According to DD-RSH-CAM, Te(Pb) in rock-salt PbTe (Fm3̄m, #225) (remark: further charges may be stable) has a transition level above valence band (+2/+1) of 0.38 eV, a transition level below conduction band (+2/+1) of 0.55 eV, a transition level above valence band (+1/-2) of 0.43 eV and a transition level below conduction band (+1/-2) of 0.50 eV.